First-principles data

TiSrO3 (P4mm)
functional: SCAN
computed widest gap in the density of states around E_F: 2.333 eV
computed HOMO-LUMO energy gap ΔE_HL: 2.333 eV
measured: TiSrO3 (cubic perovskite): band gap 3.3 eV (stated as direct at zone centre)